[r²SCAN with spin-orbit coupling] LiBaTaSe₄ (lithium barium tantalum selenide) in I4̄: CBM Rashba splitting parameter calculated with r²SCAN = 0.18 eV Å, uniaxial spin fraction at the CB edge (r2SCAN) = 50 %, overall single-axis fraction of the CBM spin texture (r2SCAN) = 50 %, valence-band-edge valley splitting calculated with r²SCAN = 0.000 meV
[r²SCAN with spin-orbit coupling] La₃SnSe₃ (lanthanum tin selenide) in C2: CBM Rashba splitting parameter calculated with r²SCAN = 0.09 eV Å, uniaxial spin fraction at the CB edge (r2SCAN) = 87 %, overall single-axis fraction of the CBM spin texture (r2SCAN) = 68 %, valence-band-edge valley splitting calculated with r²SCAN = 0.000 meV